DFT results

formula  system  method  remark  log10 P (P in mol m⁻¹ s⁻¹ Pa⁻¹, dilute gas, 200 °C, median of 5 cells)  log10 P (P in mol m⁻¹ s⁻¹ Pa⁻¹, dilute gas, 400 °C, median of 5 cells)  log10 P (P in mol m⁻¹ s⁻¹ Pa⁻¹, dilute gas, 900 °C, median of 5 cells)
low-density amorphous SiO2  one HF molecule  transition-state theory on PBE0-D3(BJ) on r²SCAN+rVV10 geometries  not checked against measurements; the glass is a bond-switching model; uncertain by an order of magnitude or more; a real film may be far more permeable; in some cells one of the path's saddles is unconfirmed, so the barrier may be too low, or a lower path may be missing  -12.7  -13.1  -13.3